We ran GGA-PBE on AuCo [R-3m, no. 166] (lattice parameters set to AgAu values) and found that its DOS near E_F (about ±0.2 eV) is 1.218 states/eV per atom, its average Fermi velocity is 3.174 10⁵ m/s, its spin polarization ratio near the Fermi energy is -74.65 % and its highest spin moment of any atom is 1.999 μB.
When hexagonal MoP ((0001) plane strained biaxially by -1.2%) is calculated with GGA-PBE, the DOS near E_F (about ±0.2 eV) is 0.380 states/eV per atom, the average Fermi velocity is 6.319 10⁵ m/s, the strain-induced change in total energy is 5.245 meV per atom and the ⟨σ_∥⟩ (tension positive) is -4.641 GPa.
When Hf2CN [Pmmn, no. 59] (-2.4% biaxial strain in (100), no Poisson relaxation) is calculated with GGA-PBE, the DOS near E_F (about ±0.2 eV) is 0.190 states/eV per atom, the strain-induced change in total energy is 30.66 meV per atom and the ⟨σ_∥⟩ (tension positive) is -17.18 GPa.
When GaC [P6_3/mmc, no. 194] (lattice parameters set to NbC values) is calculated with LAK, the DOS near E_F (about ±0.2 eV) is 0.447 states/eV per atom and the average Fermi velocity is 6.423 10⁵ m/s.